Simulation summary

## AcHO2(1 0 0) surface [P21], 12.7 Å film
optB86b-vdW results
remark: doubtful: it includes the strain energy of another functional's geometry
surface formation energy: 0.67 J/m2

## MgAl2Te4 [C2]
DFT (LDA) results
computed E_g: 2.07 eV

## K2SnSeTe [P-1], P_Se center, 1 in 6
DFT-HSE06 results
remark: doubtful
cell spin magnetic moment: 0.000 μB
maximum local spin moment: 0.000 μB

## PtCu8 [I4/mmm]
PET-MAD-S 1.6 (machine-learned potential) results
atomic volume: 12.0 Å3/atom

## HfZr3Nb [P-1], (010) surface, 7.0 Å film
DFT-r2SCAN results
mean density of states in a window of roughly ±0.2 eV centred on E_F: 1.204 states/eV per atom

## AuGa(11-20) surface [P63/mmc], 9.6 Å film
HSEsol results
electron work function: 4.47 eV

## Cs2AgRhF6 [Fm-3m]
DFT-HSE06 results
computed E_g: 3.69 eV

## V6Mo, thin (100)-oriented layer, about 9 Å thick ({332} on the underlying cubic axes), with Nb for the outermost V
DFT-PBEsol results
mean density of states in a window of roughly ±0.2 eV centred on E_F: 1.319 states/eV per atom

## TiVN(11-20) surface [P3m1], 7.2 Å film
optB88-vdW results
mean density of states in a window of roughly ±0.2 eV centred on E_F: 0.678 states/eV per atom
spin polarisation in the vicinity of the Fermi level: 6.69 %
maximum local spin moment: 0.932 μB

## CdTaCu4 [F-43m]
DFT-r2SCAN results
cell parameter a: 6.902 Å
density: 11.06 g/cm³
mean distance to the closest neighbouring atom: 2.575 Å
mean bond length at the Cd site for 16-fold coordination: 2.894 Å

## Y2Rh2Zn [C2/c]
WC results
computed E_g: 0.00 eV

## In7P4As3 [R3m]
DFT-r2SCAN results
cell parameter a: 4.236 Å
lattice parameter c: 72.67 Å

## α-plumbic oxide
DFT-HSE06 results
computed maximum bandgap in the neighbourhood of the Fermi energy: 0.332 eV
computed E_gap (HOMO-LUMO): 0.332 eV
experimental value: PbO2 (β, P42/mnm): optical gap 1.7 eV

## In15Ga9Te12As2Se10 [Cm], far pair
r2SCAN+rVV10 results
remark: doubtful: the reference from which the result counts may be unsound
energy of the pair relative to the two isolated defects: -0.145 eV

## Mg2Si3O8 [C2/m], (110) surface, 14.2 Å film
DFT-r2SCAN results
electron affinity: 2.55 eV

## stannous sulfide(0 0 1) surface [P4/nmm], 11.8 Å film
r2SCAN-L results
electron affinity: 3.32 eV
experimental value: SnS (Pnma): electron affinity 3.65 eV (single crystal, 300 K, XPS and IPES)